- ordered Mg0.25Zn0.75Se0.25Te0.75 [Cm], neutral Zn monovacancy (V_Zn) (next to 4 Te), 32-atom supercell: HSE06 computed largest energy gap near the Fermi level 1.717 eV, computed energy of the lowest unoccupied state relative to the highest occupied state 0.000 eV
- ordered InP0.6Sb0.4 [C2], neutral In monovacancy (V_In) (site 3 of 3), 40-atom supercell: HSE06 computed largest energy gap near the Fermi level 0.627 eV, computed energy of the lowest unoccupied state relative to the highest occupied state 0.000 eV
- Ba4Ta2O9 [P63/m]: GW (G₀W₀@r2SCAN) computed largest energy gap near the Fermi level 5.601 eV, computed energy of the lowest unoccupied state relative to the highest occupied state 5.601 eV
- Sc2In3AlN6 [Cm], neutral N interstitial, 24-atom cell: HLE17 computed largest energy gap near the Fermi level 0.738 eV, computed energy of the lowest unoccupied state relative to the highest occupied state 0.738 eV
- SnGe2Si9 [R3], C substituting for Ge (site 2 of 2), 1 in 8: DD-r2SCANH computed largest energy gap near the Fermi level 0.982 eV, computed energy of the lowest unoccupied state relative to the highest occupied state 0.982 eV
- yttrium oxyorthogermanate (Y2GeO5) [C2/c], Co dopant on a Ge site (Co_Ge), 1-in-4 replacement: HSE06 (remark: doubtful) computed largest energy gap near the Fermi level 3.061 eV
- Rb3ScBr6 [R-3], Se dopant on a Br site (Se_Br), 1-in-18 replacement: DD-RSH-CAM (remark: doubtful) computed largest energy gap near the Fermi level 3.714 eV
- Al3PAs2 [Pm], C dopant on a P site (C_P) (site 1 of 2), 1-in-8 replacement: HSE06 computed largest energy gap near the Fermi level 1.891 eV, computed energy of the lowest unoccupied state relative to the highest occupied state 0.000 eV
- SrGeBr4 [C2], Li dopant on a Ge site (Li_Ge), 1-in-6 replacement: PBEsol computed largest energy gap near the Fermi level 2.495 eV, computed energy of the lowest unoccupied state relative to the highest occupied state 0.176 eV
- Cs2RbAlCl6 [Fm-3m], Ba dopant on a Rb site (Ba_Rb), 1-in-4 replacement: r2SCAN computed largest energy gap near the Fermi level 5.233 eV, computed energy of the lowest unoccupied state relative to the highest occupied state 0.000 eV
- ThSe2Cl2 [C2/m], S dopant on a Cl site (S_Cl), 1-in-12 replacement: HISS computed largest energy gap near the Fermi level 1.628 eV, net spin magnetisation per cell 1 μ_B, largest local magnetic moment (spin contribution) 0.102 μ_B
- NbOBr3 [P-421m]: rVV10 computed largest energy gap near the Fermi level 1.800 eV, computed energy of the lowest unoccupied state relative to the highest occupied state 1.800 eV
- ordered CuGa0.75Al0.25O2 [P-3m1], N dopant on an O site (N_O) (site 1 of 4), 3.12% N-doped: HSE06 computed largest energy gap near the Fermi level 2.130 eV, computed energy of the lowest unoccupied state relative to the highest occupied state 0.000 eV
- Cd3Se2Te [Fdd2]: PBEsol computed largest energy gap near the Fermi level 0.461 eV, computed energy of the lowest unoccupied state relative to the highest occupied state 0.461 eV
- MgCdZnTe3 [Imm2], Se substituting for Te (next to 2 Mg and 2 Zn), 1 in 15: DSH computed largest energy gap near the Fermi level 2.568 eV, computed energy of the lowest unoccupied state relative to the highest occupied state 2.568 eV
- triclinic CaGe2O5, Re dopant on a Ge site (Re_Ge) (site 1 of 3), 1-in-8 replacement: DSH computed largest energy gap near the Fermi level 4.191 eV, computed energy of the lowest unoccupied state relative to the highest occupied state 4.191 eV, net spin magnetisation per cell 3 μ_B, largest local magnetic moment (spin contribution) 1.797 μ_B